Computed values

Within LDA, LiTaS3 (space group Amm2) is found to have a density of electronic states g(E) within roughly 0.2 eV on either side of the Fermi level of 0.019 states/eV per atom.
Within PBEsol, BiLi2NbSe6 (space group R-3) is found to have a density of electronic states g(E) within roughly 0.2 eV on either side of the Fermi level of 0.641 states/eV per atom.
Hg2MgSe2Te (space group Immm) was studied in PBE, where its density of electronic states g(E) within roughly 0.2 eV on either side of the Fermi level equals 0.361 states/eV per atom.
AlBi2IrO6 (space group P4/mmm) was studied in LAK, where its density of electronic states g(E) within roughly 0.2 eV on either side of the Fermi level equals 0.169 states/eV per atom.
VO2 (space group Fm-3m) was studied in PBE, where its density of electronic states g(E) within roughly 0.2 eV on either side of the Fermi level equals 0.687 states/eV per atom, its average electron speed at the Fermi level equals 1.402 10⁵ m/s, its spin polarization around the Fermi energy equals 100 %, its Voigt–Reuss–Hill shear modulus equals 106.8 GPa, its Young's modulus (Voigt–Reuss–Hill average) equals 281.7 GPa and its maximum spin magnetic moment on a single atom equals 0.948 μ_B.
NbO6Sr2Ti (space group P4/mmm) (+1.5% biaxial strain in the (001) plane, other dimensions held) was studied in WC, where its density of electronic states g(E) within roughly 0.2 eV on either side of the Fermi level equals 0.198 states/eV per atom.
Within RPBE, AgCuInPd (space group P3m1) is found to have a density of electronic states g(E) within roughly 0.2 eV on either side of the Fermi level of 0.352 states/eV per atom.
GeNiPdSi (space group Pm) was studied in PBEsol, where its density of electronic states g(E) within roughly 0.2 eV on either side of the Fermi level equals 0.270 states/eV per atom.
Mn3Co3Pt2 (space group P4mm) (-2% biaxial strain in the (001) plane) was studied in r2SCAN (remark: not the ground state), where its density of electronic states g(E) within roughly 0.2 eV on either side of the Fermi level equals 0.507 states/eV per atom, its spin polarization around the Fermi energy equals -33.21 %, its maximum spin magnetic moment on a single atom equals 3.864 μ_B and its half-trace of the in-plane stress tensor (compression negative) equals -2.046 GPa.
IrNiPt2Si4 (space group Pm) (at 8 GPa) was studied in PBE, where its density of electronic states g(E) within roughly 0.2 eV on either side of the Fermi level equals 0.248 states/eV per atom.
AlNbRu6 (space group P4/mmm) (+3.6% biaxial strain in the (001) plane) was studied in r2SCAN, where its density of electronic states g(E) within roughly 0.2 eV on either side of the Fermi level equals 1.351 states/eV per atom, its E_strain equals 23.68 meV atom⁻¹ and its half-trace of the in-plane stress tensor (compression negative) equals 5.856 GPa.
GeHfRh (space group P-62m) (+2% uniaxial strain along [0001]) was studied in LDA, where its density of electronic states g(E) within roughly 0.2 eV on either side of the Fermi level equals 0.595 states/eV per atom, its E_strain equals 2.853 meV atom⁻¹ and its stress along the uniaxial loading direction (positive for tension) equals 3.125 GPa.
Within LDA, SnSi4C3Ge2 (space group R3m) (at 8 GPa) is found to have a density of electronic states g(E) within roughly 0.2 eV on either side of the Fermi level of 0.140 states/eV per atom.
Eu2STe (space group P4/mmm) (-2% uniaxial strain along [001]) was studied in PBE (remark: doubtful), where its density of electronic states g(E) within roughly 0.2 eV on either side of the Fermi level equals 0.686 states/eV per atom and its spin polarization around the Fermi energy equals 83.88 %.
WGeSi (space group I4mm) was studied in PBE, where its density of electronic states g(E) within roughly 0.2 eV on either side of the Fermi level equals 0.160 states/eV per atom.
Within SCAN, HfNW (space group Cm) is found to have a density of electronic states g(E) within roughly 0.2 eV on either side of the Fermi level of 0.298 states/eV per atom.
HfSeTe (space group P3m1) (+3% uniaxial strain along [11-20]) was studied in PBE+D3(BJ), where its density of electronic states g(E) within roughly 0.2 eV on either side of the Fermi level equals 0.215 states/eV per atom, its E_strain equals 6.468 meV atom⁻¹ and its stress along the uniaxial loading direction (positive for tension) equals 2.474 GPa.
ordered Cu2Sb0.5As0.5 (space group P4mm) was studied in r2SCAN, where its density of electronic states g(E) within roughly 0.2 eV on either side of the Fermi level equals 0.324 states/eV per atom.
Within PBE, Fe7Co (space group P2/m) (+0.8% biaxial strain in the (100) plane) is found to have a density of electronic states g(E) within roughly 0.2 eV on either side of the Fermi level of 0.767 states/eV per atom, a spin polarization around the Fermi energy of 26.84 %, a maximum spin magnetic moment on a single atom of 2.471 μ_B, an E_strain of 1.231 meV atom⁻¹ and a half-trace of the in-plane stress tensor (compression negative) of 2.720 GPa.
Within r2SCAN, B2 MgY is found to have a density of electronic states g(E) within roughly 0.2 eV on either side of the Fermi level of 1.108 states/eV per atom and an average electron speed at the Fermi level of 3.475 10⁵ m/s.
ordered NbW0.75Mo0.25 (space group Pm) (-4.5% biaxial strain in the (001) plane, other dimensions held) was studied in optB88-vdW, where its density of electronic states g(E) within roughly 0.2 eV on either side of the Fermi level equals 0.529 states/eV per atom.
Within optB88-vdW, PbSb2Si (space group R3m) is found to have a density of electronic states g(E) within roughly 0.2 eV on either side of the Fermi level of 0.295 states/eV per atom and an average electron speed at the Fermi level of 5.396 10⁵ m/s.
Within RPBE, HfO6RuSr2 (space group I4/m) is found to have a density of electronic states g(E) within roughly 0.2 eV on either side of the Fermi level of 0.289 states/eV per atom, a spin polarization around the Fermi energy of -99.25 % and a maximum spin magnetic moment on a single atom of 1.372 μ_B.
TiTaCo6 (space group P4/mmm) (+2.25% shear strain between [110] and [001]) was studied in PBEsol, where its density of electronic states g(E) within roughly 0.2 eV on either side of the Fermi level equals 1.074 states/eV per atom.